Calculated properties

formula & space group & case & method & remark & overall reaction energy per atom removed [eV] \\
\hline
crystalline ScF$_{3}$ & Pm-3m & etch reaction ScF3(s) + NMe3(g) → ScF3(NMe3)(g) & HSE06-D3(BJ)//r²SCAN+rVV10 & only r2SCAN+rVV10 has a lab check's verdict & 2.06 \\
(001) facet of SnF$_{4}$ & - & reaction Sn* + 4 F* + 2 Hdmae(g) → Sn vacancy + SnF2(dmae)2(g) + 2 HF(g) (dmae = 2-dimethylaminoethoxide) at a top Sn atom (originally bonded to 6 F), surface unit cell of 1.65 nm² & ωB97M-V//r²SCAN+rVV10 & r2SCAN+rVV10 missed its lab check on which materials etch & 3.00 \\
LaCl3(10-10) & - & reaction La* + 3 Cl* + 2 Htfac(g) → La vacancy + LaCl(tfac)2(g) + 2 HCl(g) (tfac = trifluoroacetylacetonate) at a top La atom (originally bonded to 8 Cl), 1.96 nm² cell & RPBE//r²SCAN+rVV10 & r2SCAN+rVV10 missed its lab check on which materials etch & 1.67 \\
($\bar{1}$11) face of β-ZrF$_{4}$ & - & reaction Zr* + 4 F* + 3 HNMe2(g) → Zr vacancy + ZrF(NMe2)3(g) + 3 HF(g) at a top Zr atom (originally bonded to 6 F), surface unit cell of 1.80 nm² & RPBE//r²SCAN+rVV10 & r2SCAN+rVV10 missed its lab check on which materials etch & 4.37 \\
β-ZrF$_{4}$(100) + 1 ZrF$_{4}$ unit & - & reaction Zr* + 4 F* + PEt3(g) → ZrF4(PEt3)(g) at the added Zr atom (originally bonded to 6 F), surface unit cell of 1.54 nm² & HSE06-D3(BJ)//r²SCAN+rVV10 & not checked against measurements & 0.65 \\
fluorinated rutile SnO$_{2}$ (110) facet with 9.3 × 10¹⁴ F atoms/cm² & - & reaction Sn* + 4 F* + 4 C2H6(g) → Sn vacancy + Sn(C2H5)4(g) + 4 HF(g) at a top Sn atom (originally bonded to 5 O and 1 F), surface unit cell of 1.29 nm² & HSE06-D3(BJ)//r²SCAN+rVV10 & r2SCAN+rVV10 missed its lab check on which materials etch; sensitive to the slab's thickness & 8.62 \\
(111) facet of BaF$_{2}$ & - & reaction Ba* + 2 F* + C2H6(g) → Ba vacancy + BaF(C2H5)(g) + HF(g) at a top Ba atom (originally bonded to 7 F), surface unit cell of 1.48 nm² & ωB97M-V//r²SCAN+rVV10 & r2SCAN+rVV10 missed its lab check on which materials etch & 9.11 \\
six-coordinated surface site of GaF$_{3}$(01$\bar{1}$2) & - & reaction Ga* + 3 F* + 3 SiBr4(g) → Ga vacancy + GaBr3(g) + 3 SiFBr3(g) at a top Ga atom (originally bonded to 6 F), surface unit cell of 2.01 nm² & rev-vdW-DF2//r²SCAN+rVV10 & r2SCAN+rVV10 missed its lab check on which materials etch & 0.65 \\
crystalline MnCl$_{2}$ & R-3m & etch reaction MnCl2(s) + 2 H2O(g) → Mn(OH)2(g) + 2 HCl(g) & ωB97M-V//r²SCAN+rVV10 & only r2SCAN+rVV10 has a lab check's verdict & 4.34 \\
bulk tungsten & Im-3m & etch reaction W(s) + 6 CO(g) → W(CO)6(g) & RPBE//r²SCAN+rVV10 & not checked against measurements & -4.41 \\
crystalline La$_{2}$O$_{3}$ & P-3m1 & etch reaction 1/2 La2O3(s) + 3 HCl(g) + PMe3(g) → LaCl3(PMe3)(g) + 1.5 H2O(g) & rev-vdW-DF2//r²SCAN+rVV10 & only r2SCAN+rVV10 has a lab check's verdict & -0.67 \\
crystalline CrF$_{3}$ & R-3c & etch reaction CrF3(s) + H(Me2amd)(g) → CrF2(Me2amd)(g) + HF(g) (Me2amd = N,N'-dimethylacetamidinate) & rev-vdW-DF2//r²SCAN+rVV10 & only r2SCAN+rVV10 has a lab check's verdict & 2.51 \\
bulk AlF3 & R-3c & etch reaction AlF3(s) + 3 H2O(g) → Al(OH)3(g) + 3 HF(g) & ωB97M-V//r²SCAN+rVV10 & only r2SCAN+rVV10 has a lab check's verdict & 4.65 \\
($\bar{1}$11) facet of HfF$_{4}$ & - & reaction Hf* + 4 F* + H2(g) → Hf vacancy + HfHF3(g) + HF(g) at a top Hf atom (originally bonded to 6 F), surface unit cell of 1.78 nm² & rev-vdW-DF2//r²SCAN+rVV10 & r2SCAN+rVV10 missed its lab check on which materials etch & 4.43 \\
amorphous HfOF2 & - & reaction Hf* + 4 F* + 3 HCOOH(g) → Hf vacancy + HfF(HCOO)3(g) + 3 HF(g) at a top Hf atom (originally bonded to 6 F), 1.39 nm² cell & ωB97M-V//r²SCAN+rVV10 & r2SCAN+rVV10 missed its lab check on which materials etch; one site of one small amorphous model & 3.36 \\
(111)-oriented CuO with a clean surface & - & reaction Cu* + 2 HCl(g) + TMEDA(g) → Cu vacancy holding 2 H + CuCl2(TMEDA)(g) (TMEDA = tetramethylethylenediamine) at a top Cu atom (originally bonded to 3 O), surface unit cell of 1.39 nm² & HSE06-D3(BJ)//r²SCAN+rVV10 & not checked against measurements; another spin state is close in energy; r2SCAN+rVV10 distorts this crystal's cell & -2.23 \\
crystalline Cu$_{2}$O & Pn-3m & etch reaction 1/2 Cu2O(s) + HCl(g) + 2 CO(g) → CuCl(CO)2(g) + 0.5 H2O(g) & r²SCAN+rVV10 & - & -0.93 \\
crystalline CoF$_{2}$ & P42/mnm & etch reaction CoF2(s) + 2 Hhfac(g) → Co(hfac)2(g) + 2 HF(g) & r²SCAN+rVV10 & another spin state is close in energy & 1.34 \\
crystalline CaF$_{2}$ & Fm-3m & etch reaction CaF2(s) + HI(g) → CaFI(g) + HF(g) & rev-vdW-DF2//r²SCAN+rVV10 & only r2SCAN+rVV10 has a lab check's verdict & 3.90 \\
(111) face of β-PbF$_{2}$ & - & reaction Pb* + 2 F* + 2 HCOOH(g) → Pb vacancy + Pb(HCOO)2(g) + 2 HF(g) at a top Pb atom (originally bonded to 7 F), surface unit cell of 1.35 nm² & RPBE//r²SCAN+rVV10 & r2SCAN+rVV10 missed its lab check on which materials etch; may include a rearrangement of the surface; the vacancy's form may be peculiar to r2SCAN+rVV10 & 2.82 \\
crystalline FeF$_{3}$ & R-3c & etch reaction FeF3(s) + 2 Hhfac(g) → FeF(hfac)2(g) + 2 HF(g) & HSE06-D3(BJ)//r²SCAN+rVV10 & only r2SCAN+rVV10 has a lab check's verdict & 1.42 \\
α-PdCl2(110) & - & reaction Pd* + 2 Cl* + 2 HI(g) → Pd vacancy + PdI2(g) + 2 HCl(g) at a top Pd atom (originally bonded to 4 Cl), 1.55 nm² cell & RPBE//r²SCAN+rVV10 & r2SCAN+rVV10 missed its lab check on which materials etch; another spin state is close in energy & 1.10 \\
crystalline InF$_{3}$ & R-3c & etch reaction InF3(s) + Hdmae(g) → InF2(dmae)(g) + HF(g) (dmae = 2-dimethylaminoethoxide) & r²SCAN+rVV10 & - & 2.76 \\
crystalline SrF$_{2}$ & Fm-3m & etch reaction SrF2(s) + 2 PMe3(g) → SrF2(PMe3)2(g) & r²SCAN+rVV10 & - & 3.12 \\